Relaxed structures from a DFT study of an O vacancy near the interface of HfO2/SiO2 on Si(001) (model 2)

They can include metastable forms and reference structures, such as a clean host or a free molecule. Learned potentials proposed many of the starting structures, and made any amorphous part.

A reaction's end (H6Hf33O130Si122), relaxed in r2SCAN:
291
Lattice="10.8885 0 0 0 10.8885 0 -0.2638 -0.329 39.0348" pbc="T T T"
O 7.992 8.047 0.199
O 2.792 8.127 0.252
O 2.707 2.635 0.356
Si 7.403 1.69 0.638
Si 1.702 6.952 0.594
Si 9.067 9.234 0.561
Si 1.615 1.485 0.743
Si 9.021 3.502 0.722
Si 6.875 6.941 0.67
Si 3.889 9.252 0.741
Si 3.785 3.774 0.808
Si 10.827 8.088 1.735
Si 5.513 2.59 1.858
Si 8.072 5.304 1.907
Si 10.818 2.601 1.968
Si 2.719 10.792 2.045
Si 8.146 10.826 2.046
Si 2.667 5.379 2.079
Si 5.415 8.098 2.083
Si 9.508 6.709 3.201
Si 4.141 1.274 3.317
Si 6.743 3.987 3.329
Si 1.266 9.406 3.27
Si 9.566 1.22 3.402
Si 1.255 4.013 3.353
Si 4.071 6.7 3.413
Si 6.748 9.504 3.402
Si 2.718 2.651 4.644
Si 8.168 8.08 4.635
Si 8.149 2.631 4.676
Si 5.421 5.327 4.741
Si 10.814 5.393 4.684
Si 2.655 8.083 4.673
Si 0.008 10.752 4.74
Si 5.401 10.829 4.769
Si 1.384 1.272 6.034
Si 9.487 4.013 6.048
Si 1.315 6.726 6.049
Si 6.806 6.724 6.032
Si 6.793 1.299 6.078
Si 4.043 3.988 6.083
Si 4.015 9.44 6.062
Si 9.499 9.417 6.073
Si -0.002 2.644 7.372
Si 5.439 2.652 7.443
Si 2.681 5.374 7.415
Si 8.15 5.38 7.419
Si -0.021 8.075 7.436
Si 5.415 8.076 7.387
Si 2.7 10.814 7.439
Si 8.139 10.806 7.421
Si 4.084 1.273 8.784
Si 9.515 1.304 8.751
Si 1.334 4.002 8.77
Si 6.813 4.029 8.796
Si 4.055 6.733 8.778
Si 9.502 6.731 8.801
Si 6.769 9.43 8.769
Si 1.326 9.455 8.794
Si 10.818 -0.08 10.124
Si 2.722 2.649 10.111
Si -0.039 5.349 10.14
Si 5.44 5.385 10.131
Si 5.438 10.798 10.142
Si 8.209 2.686 10.157
Si 2.71 8.113 10.156
Si 8.137 8.101 10.158
Si 1.312 1.289 11.414
Si 6.848 1.275 11.449
Si 4.124 3.981 11.467
Si 1.306 6.731 11.464
Si 6.791 6.731 11.525
Si 4.079 9.473 11.542
Si 9.447 9.5 11.546
Si 9.548 4.038 11.607
Si 2.752 5.386 12.734
Si 2.633 -0.024 12.801
Si 5.514 2.589 12.814
Si -0.088 8.086 12.831
Si 0.101 2.634 12.89
Si 5.494 8.139 12.899
Si 8.132 0.028 12.967
Si 8.106 5.384 12.963
Si 4.028 1.323 14.14
Si 4.09 6.709 14.113
Si 1.29 9.456 14.131
Si 1.573 3.992 14.184
Si 9.58 1.392 14.324
Si 6.803 3.896 14.314
Si 9.399 6.862 14.309
Si 6.711 9.587 14.371
H 9.715 4.024 14.902
Si 10.695 5.116 15.144
Si 5.039 4.997 15.372
Si 2.788 8.17 15.371
Si 3.488 3.207 15.477
Si 10.703 10.618 15.533
Si 4.855 10.55 15.59
Si 8.329 8.55 15.72
Si 8.247 2.691 15.849
O 3.846 9.294 15.957
O 9.564 9.557 16.098
O 1.979 7.338 16.535
H 0.513 0.276 16.731
O 0.245 5.233 16.717
H 5.332 5.365 16.787
O 7.859 1.478 16.909
O 8.601 3.925 16.896
O 4.987 0.407 17.041
O 3.819 2.781 17.062
O 7.584 8.297 17.177
Si 1.083 6.374 17.467
H 9.155 3.742 17.663
Si 4.602 1.688 17.964
O -0.04 7.292 18.185
Si 7.508 1.289 18.492
O 2.05 5.537 18.478
O 6.038 2.004 18.695
Si 7.495 8.955 18.658
O 7.439 10.562 18.704
O 3.704 7.429 19.028
O 3.51 1.455 19.17
O 4.172 9.931 19.398
O 8.632 1.93 19.493
O 6.216 8.325 19.462
O 8.784 8.418 19.5
Si 10.287 7.79 19.602
Si 2.981 6.117 19.655
Si 4.652 8.463 19.84
Si 3.591 0.273 20.241
O 4.157 5.163 20.184
O 0.497 8.696 20.295
O 10.415 3.706 20.533
O 9.941 6.477 20.553
Si 9.601 2.3 20.789
O 6.763 5.681 20.783
O 1.939 6.456 20.881
O 2.18 10.675 20.933
O 10.687 1.059 20.999
Si 5.357 5.049 21.266
O 4.157 8.276 21.391
O 4.528 0.635 21.49
O 5.463 3.491 21.651
Hf 8.228 6.628 21.679
Hf 1.905 8.412 21.7
Hf 0.213 5.146 21.806
O 6.932 10.395 21.765
Si 0.98 0.455 21.917
O 8.716 2.363 22.157
O 9.057 8.589 22.28
Si 5.614 0.135 22.536
O 6.762 7.86 22.607
Si 7.629 9.26 22.704
O 0.643 9.928 22.69
O 9.165 5.355 22.792
O 5.013 5.69 22.778
O 1.641 1.491 22.921
O -0.033 3.604 23.032
O 0.527 7.261 22.959
O 2.008 4.932 23.115
O 6.01 1.406 23.481
O 2.855 8.11 23.51
Hf 5.359 3.475 23.594
Hf 4.865 7.667 23.616
O 5.259 9.874 23.647
Hf 9.081 3.258 23.899
Hf 10.368 8.766 24.028
Hf 1.588 3.109 24.113
O 7.161 3.913 24.24
O 7.961 9.904 24.155
O 3.654 2.734 24.315
Hf 1.926 6.475 24.459
O 8.927 7.635 24.948
O -0.149 2.346 25.2
O 3.776 6.492 25.18
Hf 6.648 0.356 25.256
O 8.245 1.799 25.253
O 0.595 5.149 25.321
O 6.104 7.471 25.259
O 0.017 10.176 25.416
O 0.637 7.751 25.606
O 5.195 4.338 25.835
O 9.056 4.419 25.894
O 2.024 3.305 26.133
Hf 9.938 6.27 26.114
O 5.806 1.922 26.17
Hf 9.788 0.777 26.293
Hf 3.902 2.714 26.418
Hf 7.144 3.565 26.382
Hf 7.503 8.519 26.384
O 5.669 9.999 26.441
O 8.187 10.451 26.576
Hf 5.151 6.261 26.749
Hf 0.202 3.654 27.015
Hf 1.181 9.365 27.145
O 3.083 8.759 27.22
O 3.329 0.946 27.27
O 6.822 5.199 27.514
O 8.96 7.524 27.454
O 9.722 2.272 27.68
O 10.686 5.489 27.85
O 6.283 7.741 27.808
O 0.071 0.012 27.879
Hf 4.471 10.101 28.138
O 7.234 2.769 28.293
O 3.864 3.483 28.317
O 3.823 6.18 28.254
O 1.106 2.687 28.525
O 0.74 7.958 28.469
O 6.455 10.101 29.063
Hf 2.894 1.872 29.182
O 2.321 9.997 29.212
Hf 9.914 7.087 29.282
Hf 2.714 7.697 29.279
O 4.598 0.813 29.448
Hf 10.516 1.338 29.446
Hf 7.161 4.465 29.508
O 8.612 0.742 29.649
Hf 6.598 1.248 29.571
O 4.463 8.58 29.637
O 8.868 5.409 29.736
Hf 6.418 8.112 29.841
Hf 4.131 4.769 30.004
O 5.936 6.016 29.98
O 8.556 8.406 30.054
O 5.642 3.18 30.254
O 1.509 1.222 30.495
O 2.716 6.021 30.535
O 2.894 3.263 30.81
O 10.505 10.452 30.801
O 10.493 2.813 31.034
O -0.162 6.401 30.987
O 1.807 8.198 31.097
Hf 1.636 10.165 31.199
Hf 8.524 10.292 31.247
O 7.844 3.774 31.357
O 6.992 1.083 31.511
Hf 9.697 4.683 31.561
O 6.792 9.149 31.66
Hf 1.383 2.703 32.025
O 4.953 4.747 32.132
O 3.386 10.353 32.069
Hf 6.131 2.866 32.31
Hf 1.541 6.503 32.262
O 0.793 4.558 32.491
O 5.342 7.44 32.634
O 4.649 1.632 32.846
O 1.141 0.732 32.925
Si 6.188 8.739 33.124
Si 4.737 6.006 33.169
O 8.858 10.347 33.218
Si 4.2 0.147 33.272
O 9.016 5.362 33.271
O 3.166 6.212 33.379
O 0.567 7.602 33.583
O 5.351 9.982 33.732
O 6.553 3.315 34.179
O 7.405 8.437 34.164
Si 1.695 0.928 34.437
O 1.621 2.627 34.384
O 5.624 5.761 34.487
O 3.18 0.347 34.56
Si 8.551 9.545 34.596
Si 9.262 5.144 34.842
O 10.224 3.824 35.002
Si 0.039 7.655 35.092
Si 6.411 4.541 35.201
O 9.918 8.919 35.224
Si 0.838 3.588 35.526
O 10.039 6.372 35.518
O 0.789 0.414 35.659
O 7.897 4.964 35.675
O 1.66 4.931 35.76
O 7.918 10.421 35.825
O 1.341 7.567 36.094
O 5.517 4.282 36.521
Si 1.965 6.204 36.737
O 0.778 2.693 36.87
O 3.585 6.228 36.909
Si 0.264 1.159 37.012
O 9.551 1.122 37.087
Si 8.377 0.019 37.294
Si 4.72 5.241 37.547
O 7.157 0.727 38.122
O 1.202 5.93 38.159
O 9.029 9.694 38.175
O 0.881 0.501 38.346
H 9.14 3.558 38.373
O 5.796 6.124 38.377
O 3.958 4.194 38.486
H 4.256 9.521 38.57

A reaction's end (H4Hf33O129Si122), relaxed in r2SCAN:
288
Lattice="10.8885 0 0 0 10.8885 0 -0.2638 -0.329 39.0348" pbc="T T T"
O 7.95 7.975 0.196
O 2.665 2.565 0.349
O 2.741 8.054 0.255
Si 7.353 1.616 0.638
Si 1.648 6.88 0.59
Si 9.021 9.166 0.557
Si 1.573 1.413 0.729
Si 8.97 3.427 0.72
Si 6.837 6.87 0.677
Si 3.844 9.176 0.738
Si 3.746 3.702 0.794
Si 10.774 8.009 1.735
Si 5.461 2.511 1.856
Si 8.024 5.225 1.909
Si 10.769 2.518 1.955
Si 2.668 10.715 2.034
Si 8.09 10.747 2.043
Si 2.615 5.3 2.066
Si 5.365 8.02 2.081
Si 9.459 6.623 3.203
Si 4.088 1.19 3.313
Si 1.204 3.927 3.343
Si 6.693 3.904 3.325
Si 1.217 9.325 3.262
Si 9.517 1.137 3.391
Si 4.019 6.616 3.403
Si 6.695 9.42 3.401
Si 2.658 2.559 4.637
Si 8.109 7.988 4.632
Si 8.097 2.542 4.667
Si 5.361 5.238 4.731
Si 10.757 5.296 4.685
Si 2.601 7.995 4.665
Si 10.839 10.663 4.729
Si 5.342 10.738 4.768
Si 1.323 1.176 6.027
Si 1.261 6.632 6.039
Si 6.743 6.629 6.027
Si 6.74 1.209 6.066
Si 3.985 3.895 6.071
Si 9.425 3.911 6.055
Si 3.956 9.344 6.063
Si 9.444 9.323 6.06
Si 10.827 2.534 7.379
Si 5.378 2.556 7.425
Si 2.621 5.275 7.405
Si 8.071 5.275 7.419
Si 5.349 7.971 7.39
Si 10.806 7.975 7.42
Si 2.629 10.712 7.436
Si 8.08 10.708 7.406
Si 4.022 1.178 8.761
Si 9.453 1.183 8.756
Si 1.279 3.902 8.763
Si 6.723 3.926 8.804
Si 3.986 6.623 8.784
Si 9.439 6.625 8.776
Si 1.258 9.342 8.793
Si 6.713 9.333 8.751
Si 2.676 2.553 10.102
Si 8.134 2.575 10.136
Si 10.784 5.248 10.118
Si 8.078 7.99 10.13
Si 5.365 10.693 10.11
Si 10.747 10.671 10.141
Si 5.337 5.265 10.166
Si 2.63 7.992 10.16
Si 1.273 1.175 11.373
Si 6.765 1.166 11.416
Si 4.013 3.873 11.544
Si 1.223 6.609 11.48
Si 6.725 6.637 11.493
Si 4.015 9.363 11.509
Si 9.478 3.932 11.565
Si 9.385 9.328 11.571
Si 0.041 2.518 12.814
Si 5.471 2.473 12.831
Si 2.576 5.253 12.831
Si 2.584 10.752 12.771
Si 8.047 5.296 12.912
Si 10.726 7.902 12.907
Si 5.415 8.025 12.867
Si 8.026 10.763 12.903
Si 3.96 1.21 14.124
Si 4.008 6.612 14.091
Si 1.248 9.347 14.105
Si 9.507 1.241 14.158
Si 6.786 3.833 14.284
Si 1.322 3.854 14.304
Si 6.63 9.46 14.344
Si 9.332 6.612 14.413
Si 4.965 4.889 15.327
Si 3.384 3.104 15.427
Si 2.748 8.091 15.368
Si 10.341 4.718 15.486
Si 10.642 10.539 15.451
Si 8.601 2.891 15.576
Si 4.806 10.46 15.596
Si 8.268 8.436 15.69
O 3.789 9.218 15.989
O 9.512 9.46 15.983
O 1.922 7.211 16.476
H 0.401 0.241 16.657
H 5.222 5.244 16.754
O 0.147 5.15 16.916
O 5.026 0.344 17.027
O 8.289 2.143 17.018
O 3.815 2.695 16.987
O 7.558 8.324 17.181
Si 1.046 6.34 17.513
Si 4.679 1.679 17.899
O -0.003 7.362 18.197
O 7.641 -0.116 18.391
Si 7.69 1.533 18.404
O 6.144 2.095 18.499
O 2.083 5.602 18.53
Si 7.583 9.159 18.579
O 3.874 7.439 19.041
O 3.652 1.531 19.171
O 8.884 8.654 19.42
O 4.08 9.966 19.392
O 6.301 8.633 19.463
O 8.644 2.044 19.608
Si 10.331 7.928 19.595
Si 3.04 6.197 19.681
Si 4.727 8.563 19.845
Si 3.629 0.352 20.245
O 4.153 5.191 20.251
O 0.569 8.804 20.287
O 10.464 3.837 20.589
O 9.948 6.624 20.554
Si 9.652 2.429 20.844
O 6.763 5.839 20.761
O 2 6.594 20.894
O 2.216 -0.07 20.965
O 10.734 1.186 21.029
Si 5.399 5.147 21.283
O 4.252 8.376 21.406
O 4.592 0.681 21.484
O 5.566 3.596 21.673
Hf 8.256 6.728 21.698
Hf 1.949 8.536 21.72
O 7.007 10.502 21.72
Hf 0.252 5.284 21.831
Si 1.017 0.579 21.952
O 8.778 2.479 22.218
O 9.124 8.661 22.233
Si 5.711 0.243 22.518
O 6.836 7.993 22.642
Si 7.729 9.389 22.666
O 0.679 10.042 22.706
O 9.195 5.476 22.819
O 5.078 5.791 22.8
O 1.662 1.613 22.965
O 0.575 7.392 22.979
O 0.011 3.76 23.08
O 2.054 5.066 23.13
O 6.094 1.519 23.457
O 2.933 8.227 23.524
Hf 5.418 3.549 23.614
Hf 4.934 7.747 23.624
O 5.412 10.008 23.683
Hf 9.133 3.375 23.944
Hf 1.636 3.24 24.139
Hf 10.374 8.902 24.052
O 8.17 10.093 24.058
O 3.695 2.824 24.314
O 7.206 4.021 24.281
Hf 1.967 6.602 24.475
O 8.958 7.759 24.998
Hf 6.709 0.401 25.225
O -0.113 2.453 25.224
O 3.828 6.569 25.176
O 8.279 1.889 25.275
O 6.159 7.526 25.288
O 0.658 5.258 25.355
O 0.093 10.294 25.432
O 0.669 7.867 25.629
O 5.222 4.366 25.869
O 9.105 4.518 25.932
O 5.845 1.949 26.149
Hf 9.982 6.372 26.135
O 2.067 3.378 26.156
Hf 9.82 0.864 26.29
Hf 3.927 2.708 26.426
Hf 7.178 3.611 26.4
O 5.734 10.034 26.441
Hf 7.494 8.568 26.472
O 8.232 10.495 26.539
Hf 5.172 6.283 26.752
Hf 0.241 3.738 27.037
O 3.321 0.911 27.195
Hf 1.232 9.478 27.169
O 3.109 8.745 27.277
O 6.855 5.246 27.532
O 8.958 7.559 27.502
O 9.737 2.357 27.689
O 0.062 0.08 27.894
O -0.142 5.586 27.877
O 6.242 7.774 27.857
Hf 4.525 10.091 28.134
O 3.825 6.132 28.235
O 7.251 2.805 28.303
O 3.864 3.405 28.335
O 1.125 2.717 28.526
O 0.758 8.078 28.501
O 6.47 10.089 29.091
Hf 2.843 1.747 29.151
Hf 2.735 7.639 29.24
O 2.363 10.229 29.177
Hf 9.932 7.143 29.306
O 4.645 0.844 29.373
Hf 10.489 1.395 29.45
Hf 7.173 4.501 29.523
O 8.614 0.738 29.619
Hf 6.619 1.275 29.56
O 8.886 5.448 29.742
O 4.428 8.589 29.66
Hf 6.382 8.099 29.911
Hf 4.112 4.686 29.999
O 5.91 6.008 29.993
O 8.522 8.4 30.099
O 5.672 3.179 30.262
O 1.439 1.255 30.514
O 2.698 5.978 30.5
O 2.908 3.192 30.817
O 10.494 10.437 30.792
O 10.471 2.857 31.042
O -0.163 6.461 31.013
O 1.863 8.222 31.049
Hf 1.629 10.192 31.177
Hf 8.516 10.298 31.239
O 7.853 3.817 31.372
O 7.029 1.106 31.5
Hf 9.7 4.73 31.573
O 6.755 9.21 31.675
Hf 1.369 2.718 32.026
O 3.381 10.419 32.041
O 4.939 4.712 32.139
Hf 1.563 6.536 32.24
Hf 6.158 2.864 32.319
O 0.811 4.591 32.477
O 5.406 7.4 32.562
O 1.116 0.723 32.91
O 4.726 1.603 32.912
Si 4.754 5.996 33.142
Si 6.181 8.724 33.123
O 8.854 10.338 33.214
Si 4.194 0.136 33.287
O 9.011 5.398 33.282
O 3.193 6.258 33.349
O 0.599 7.619 33.585
O 5.28 9.904 33.76
O 7.406 8.42 34.148
O 6.6 3.341 34.174
Si 1.661 0.913 34.423
O 1.584 2.613 34.376
O 5.621 5.772 34.478
O 3.149 0.34 34.554
Si 8.551 9.528 34.585
Si 9.252 5.159 34.849
O 10.192 3.821 34.998
Si 0.053 7.654 35.089
Si 6.414 4.557 35.197
O 9.92 8.909 35.216
Si 0.803 3.568 35.523
O 10.058 6.37 35.519
O 0.749 0.395 35.638
O 7.887 5.006 35.692
O 1.64 4.903 35.751
O 7.9 10.384 35.818
O 1.347 7.55 36.103
O 5.498 4.258 36.494
Si 1.938 6.169 36.74
O 0.733 2.664 36.861
O 3.556 6.177 36.93
Si 0.229 1.124 37
O 9.518 1.075 37.099
Si 8.347 -0.034 37.296
Si 4.69 5.178 37.544
O 7.117 0.662 38.118
O 1.153 5.876 38.146
O 8.989 9.633 38.175
O 0.856 0.447 38.319
H 9.082 3.486 38.37
O 5.761 6.051 38.387
O 3.939 4.103 38.466
H 4.212 9.44 38.565

A reaction's end (H6Hf33O130Si122), relaxed in HSE06:
291
Lattice="10.8885 0 0 0 10.8885 0 -0.2638 -0.329 39.0348" pbc="T T T"
O 7.962 7.966 0.227
O 2.739 8.056 0.3
O 2.682 2.565 0.384
Si 1.65 6.883 0.632
Si 9.027 9.159 0.585
Si 1.59 1.413 0.75
Si 7.366 1.613 0.674
Si 6.845 6.866 0.7
Si 8.977 3.42 0.762
Si 3.761 3.7 0.826
Si 3.848 9.172 0.77
Si 10.777 8.007 1.77
Si 5.473 2.505 1.885
Si 8.029 5.223 1.936
Si 10.782 2.51 1.98
Si 2.623 5.295 2.093
Si 5.373 8.014 2.104
Si 2.675 10.713 2.061
Si 8.098 10.739 2.07
Si 9.465 6.616 3.228
Si 4.098 1.184 3.335
Si 6.703 3.899 3.349
Si 1.224 9.322 3.286
Si 9.53 1.127 3.411
Si 1.213 3.92 3.365
Si 4.029 6.61 3.427
Si 6.702 9.413 3.424
Si 8.108 2.533 4.681
Si 2.668 2.552 4.654
Si 10.764 5.287 4.702
Si 2.609 7.989 4.681
Si 8.115 7.98 4.651
Si 5.369 5.23 4.75
Si 5.349 10.73 4.786
Si 10.847 10.655 4.75
Si 1.333 1.169 6.041
Si 6.751 6.621 6.041
Si 6.75 1.2 6.076
Si 3.993 3.887 6.085
Si 9.434 3.902 6.069
Si 1.27 6.624 6.05
Si 3.963 9.336 6.077
Si 9.451 9.314 6.074
Si 5.387 2.546 7.432
Si 10.837 2.524 7.388
Si 2.628 5.266 7.413
Si 8.078 5.265 7.427
Si 5.356 7.961 7.399
Si 10.813 7.964 7.428
Si 2.637 10.703 7.446
Si 8.088 10.699 7.414
Si 4.032 1.168 8.764
Si 9.462 1.172 8.759
Si 1.288 3.892 8.768
Si 6.731 3.915 8.808
Si 3.993 6.612 8.788
Si 9.447 6.613 8.78
Si 1.266 9.331 8.796
Si 6.721 9.322 8.755
Si 2.687 2.542 10.103
Si 8.145 2.564 10.134
Si 10.79 5.236 10.117
Si 8.086 7.979 10.13
Si 5.373 10.682 10.108
Si 10.752 10.657 10.139
Si 5.343 5.252 10.165
Si 2.635 7.979 10.159
Si 1.279 1.163 11.363
Si 6.775 1.154 11.407
Si 4.024 3.86 11.545
Si 1.228 6.596 11.475
Si 6.733 6.621 11.487
Si 4.022 9.349 11.501
Si 9.487 3.919 11.563
Si 9.392 9.315 11.568
Si 0.049 2.503 12.804
Si 5.486 2.461 12.823
Si 2.579 5.238 12.821
Si 2.588 10.737 12.754
Si 8.053 5.282 12.905
Si 10.73 7.884 12.899
Si 5.422 8.009 12.852
Si 8.034 10.753 12.892
Si 3.969 1.192 14.097
Si 9.511 1.231 14.147
Si 4.015 6.596 14.073
Si 1.252 9.334 14.088
Si 1.324 3.841 14.289
Si 6.801 3.818 14.277
Si 6.639 9.442 14.32
Si 9.335 6.596 14.404
Si 4.969 4.865 15.298
Si 2.759 8.08 15.344
Si 3.388 3.084 15.39
Si 10.644 10.523 15.429
Si 10.341 4.702 15.475
Si 8.615 2.882 15.572
Si 4.818 10.444 15.562
Si 8.272 8.419 15.671
O 3.8 9.206 15.955
O 9.518 9.439 15.954
O 1.936 7.205 16.458
H 0.401 0.218 16.638
H 5.211 5.218 16.726
O 3.824 2.673 16.95
O 0.18 5.13 16.889
O 5.043 0.328 16.992
O 8.318 2.082 16.99
O 7.55 8.337 17.157
Si 1.068 6.323 17.484
Si 4.694 1.662 17.855
O 8.347 5.085 18.149
O 0.024 7.336 18.188
O 7.653 -0.133 18.404
Si 7.702 1.513 18.378
O 6.159 2.08 18.455
O 2.102 5.578 18.5
Si 7.583 9.142 18.563
H 9.047 4.666 18.659
H 7.583 5.082 18.732
O 3.894 7.401 19.003
O 3.672 1.512 19.133
O 4.046 9.936 19.343
O 6.292 8.629 19.446
O 8.874 8.612 19.408
O 8.644 2.033 19.591
Si 10.332 7.906 19.566
Si 3.051 6.172 19.651
Si 4.714 8.547 19.801
Si 3.628 0.331 20.2
O 4.161 5.172 20.234
O 0.557 8.79 20.269
O 10.421 3.834 20.555
O 9.957 6.619 20.551
O 6.769 5.791 20.742
Si 9.643 2.412 20.835
O 2.217 -0.073 20.932
O 2.004 6.574 20.855
O 10.742 1.188 21.026
Si 5.395 5.12 21.275
O 4.605 0.64 21.431
O 4.219 8.362 21.355
O 5.558 3.572 21.666
Hf 8.255 6.722 21.67
Hf 1.958 8.513 21.674
Hf 0.245 5.271 21.819
O 7.009 10.487 21.767
Si 1.028 0.564 21.932
O 8.771 2.456 22.206
O 9.093 8.665 22.277
Si 5.673 0.201 22.513
O 6.808 7.948 22.606
Si 7.675 9.346 22.708
O 0.693 10.024 22.681
O 9.195 5.468 22.784
O 5.075 5.762 22.784
O 1.671 1.588 22.956
O 0.003 3.73 23.046
O 0.577 7.36 22.95
O 2.035 5.042 23.111
O 6.027 1.475 23.466
O 2.915 8.183 23.481
Hf 5.412 3.544 23.605
Hf 4.918 7.742 23.614
O 5.33 9.946 23.633
Hf 9.13 3.358 23.93
Hf 10.411 8.858 24.024
Hf 1.619 3.217 24.123
O 8.014 9.987 24.153
O 3.684 2.856 24.319
O 7.202 3.995 24.265
Hf 1.973 6.577 24.453
O 8.982 7.726 24.96
Hf 6.683 0.43 25.245
O -0.126 2.441 25.206
O 3.824 6.586 25.175
O 8.275 1.88 25.264
O 0.655 5.24 25.34
O 6.151 7.541 25.264
O 0.051 10.258 25.424
O 0.679 7.84 25.593
O 5.229 4.414 25.854
O 9.098 4.51 25.906
O 5.83 2.006 26.133
O 2.047 3.361 26.143
Hf 9.992 6.36 26.123
Hf 9.815 0.855 26.294
Hf 3.931 2.793 26.42
Hf 7.177 3.637 26.393
Hf 7.54 8.591 26.388
O 5.707 10.08 26.438
O 8.218 10.527 26.566
Hf 5.185 6.334 26.757
Hf 0.231 3.727 27.027
O 3.103 8.837 27.219
Hf 1.205 9.443 27.165
O 3.361 1.024 27.273
O 6.85 5.262 27.529
O 8.996 7.595 27.46
O 9.748 2.344 27.685
O 6.317 7.809 27.806
O 0.086 0.086 27.882
O -0.179 5.559 27.861
Hf 4.494 10.168 28.131
O 7.244 2.828 28.298
O 3.882 3.552 28.325
O 3.848 6.25 28.253
O 1.123 2.75 28.537
O 0.759 8.015 28.466
O 6.471 10.161 29.069
Hf 2.916 1.943 29.184
O 2.326 10.046 29.206
Hf 9.933 7.14 29.294
Hf 2.733 7.76 29.281
O 4.618 0.874 29.44
Hf 10.53 1.4 29.455
Hf 7.178 4.521 29.519
Hf 6.62 1.303 29.576
O 4.483 8.646 29.623
O 8.629 0.796 29.662
O 8.884 5.466 29.753
Hf 6.435 8.175 29.838
Hf 4.149 4.831 30.016
O 5.952 6.072 29.983
O 8.568 8.46 30.063
O 5.661 3.234 30.26
O 1.529 1.278 30.494
O 2.732 6.084 30.53
O 2.909 3.319 30.815
O 10.516 10.517 30.815
O 10.511 2.864 31.044
O -0.156 6.454 31.005
O 1.814 8.255 31.102
Hf 1.647 10.223 31.2
Hf 8.536 10.344 31.266
O 7.859 3.819 31.357
O 7.013 1.131 31.515
Hf 9.709 4.731 31.576
O 6.8 9.189 31.669
Hf 1.397 2.752 32.03
O 4.972 4.793 32.136
O 3.39 10.406 32.079
Hf 6.147 2.908 32.316
Hf 1.555 6.553 32.264
O 0.806 4.604 32.486
O 5.352 7.474 32.653
O 1.158 0.777 32.922
O 4.674 1.665 32.857
Si 6.193 8.775 33.13
Si 4.747 6.042 33.181
O 8.863 10.364 33.239
Si 4.209 0.188 33.281
O 9.019 5.373 33.293
O 3.177 6.24 33.374
O 0.591 7.606 33.621
O 5.351 10.012 33.737
O 6.559 3.347 34.182
O 7.407 8.457 34.163
Si 1.695 0.956 34.441
O 1.598 2.647 34.402
O 5.614 5.782 34.506
O 3.186 0.393 34.565
Si 8.557 9.55 34.608
Si 9.247 5.153 34.864
O 10.198 3.828 35.028
Si 0.04 7.652 35.119
Si 6.397 4.559 35.214
O 9.921 8.917 35.23
O 10.029 6.377 35.535
O 0.786 0.415 35.647
Si 0.805 3.58 35.556
O 7.879 4.985 35.693
O 1.63 4.915 35.797
O 7.914 10.395 35.849
O 1.327 7.548 36.139
O 5.489 4.269 36.514
Si 1.929 6.177 36.785
O 0.738 2.667 36.883
Si 0.255 1.123 37.017
O 3.546 6.177 36.975
O 9.547 1.056 37.121
Si 8.365 -0.035 37.328
Si 4.691 5.183 37.576
O 7.144 0.669 38.152
O 1.146 5.888 38.188
O 8.994 9.627 38.206
O 0.888 0.453 38.334
H 9.083 3.473 38.409
O 5.767 6.052 38.411
O 3.961 4.103 38.504
H 4.21 9.431 38.592
